DFT results

Q: What does PET-OMAD-S (machine-learned potential) give for CdZn5TeS2Se3 (#8)?
A: The Voigt–Reuss–Hill shear modulus is 25.74 GPa, the modulus of elasticity (Hill average) is 67.66 GPa, the frequency of the highest optical mode at Γ in the computed cell is 305.7 cm⁻¹, the energy relative to the composition-weighted average of CdZn5S3Se3 and CdZn5Te3Se3 in their Cm forms is 12.92 meV atom⁻¹, the Poisson's ratio νH in the Hill approximation is 0.314 and the polycrystalline longitudinal elastic wave velocity vl is 4.270 km s⁻¹.

Task: estimate the DFT (LDA) result for substitutional vanadium on the hafnium site in a sheet of hafnium nitride chloride (HfNCl) (on 1 of 8 sublattice sites).
Answer: net spin magnetization integrated over the cell 1 Bohr magnetons and largest atomic spin magnetic moment 0.908 Bohr magnetons